We ran r2SCAN on Sr2PdIn2Sn4 (I4/mmm) and found that its nearest neighbours (Pd–In) is 2.72 Å, its nearest neighbours (Pd–Sn) is 2.74 Å and its nearest neighbours (Sr–Sn) is 3.50 Å.